Simulation summary

Formula & System & Theory & Mean in-plane stiffness (2D Young's modulus) [N/m] \\
\hline
SnSeTe & 2D sheet & PET-OMAD-S (machine-learned potential) & 33.91 \\